Calculated properties

Calculations on the reaction [C5H13O2Si]* + MoCl5 → Cl* + [C5H13O2Si]MoCl4* at a full inhibitor layer of trimethoxy(propyl)silane (bound by Si(nPr)(OMe)3 + H* → SiC5H13O2* + CH4O; 2.5 per nm²) on amorphous HfO₂ surface with an OH density of 6.7 nm⁻² (1.19 nm² surface unit cell) with r²SCAN+rVV10 (remark: not checked against measurements; an unconfirmed saddle; one patch of a glass that a learned potential made) yield an ETS relative to the separated reactants of 0.42 eV and a ΔE‡ (from the adsorbed state) of 1.07 eV.